First-principles data

crystal & space group & case & theory & remark & result \\
\hline
wurtzite GaN & P63mc & P on N's site next to a vacancy of N, charge 0, spin 1/2, about Cs symmetry, nucleus: Ga with 2 N at 1.96 Å, 1 P at 2.26 Å and 1 Ga at 2.65 Å, 3.15 Å from the atom with the most spin & hybrid DFT (HSE06) & - & C$_{Q}$(⁶⁹Ga) 14.6 MHz; EFG asymmetry (V$_{xx}$ − V$_{yy}$)/V$_{zz}$ 0.03; net spin within the atom's Voronoi cell 0.142 electrons; l = 0 projected spin population in the atom's PAW sphere 0.050 electrons; net p-electron spin within the atom's projector augmented-wave sphere 0.049 electrons; atomic d spin population ρ$_{d}$ (PAW sphere) 0.007 electrons \\
IGZO & P2/m & complex formed by an Al substitutional on Ga and a vacant Zn site, Ga and Zn ordered in rows, charge -1, spin 1/2, about C1 symmetry, nucleus: Ga with 4 O at 1.83 to 1.89 Å, 2.39 Å from the atom with the most spin & r2SCAN on HSE06 geometries & this charge is never the stable one & C$_{Q}$(⁶⁹Ga) -19.1 MHz; net spin within the atom's Voronoi cell -0.006 electrons \\
beta-gallium oxide & C2/m & complex formed by a Si substitutional on Ga and a native O interstitial, charge 0, spin 1/2, on the Ga site with 4 O at a mean 1.84 Å, about C1 symmetry, nucleus: Ga with 6 O at 1.93 to 2.10 Å, 2.49 Å from the atom with the most spin & hybrid DFT (HSE06) & this charge is never the stable one & C$_{Q}$(⁶⁹Ga) 21.0 MHz; EFG asymmetry (V$_{xx}$ − V$_{yy}$)/V$_{zz}$ 0.45; net spin within the atom's Voronoi cell -0.007 electrons; l = 0 projected spin population in the atom's PAW sphere -0.002 electrons; net p-electron spin within the atom's projector augmented-wave sphere -0.004 electrons; atomic d spin population ρ$_{d}$ (PAW sphere) -0.001 electrons \\
sapphire (alumina) & - & Ga substitutional on Al, charge -1, spin 1/2, about C3 symmetry, nucleus: Ga with 6 O at 2.00 to 2.26 Å, part of the defect and with the most spin & DD-PBE0 on HSE06 geometries & this charge is never the stable one & C$_{Q}$(⁶⁹Ga) 20.0 MHz; net spin within the atom's Voronoi cell 0.450 electrons \\
α-quartz silica & P3$_{2}$21 & complex formed by a Ga substitutional on Si and a N substitutional on O, charge +1, spin 1/2, about C1 symmetry, nucleus: Ga with 3 O at 1.74 to 2.06 Å and 1 N at 1.95 Å, part of the defect, 1.95 Å from the atom with the most spin & DD-PBE0 on HSE06 geometries & - & C$_{Q}$(⁶⁹Ga) -60.6 MHz; net spin within the atom's Voronoi cell -0.006 electrons \\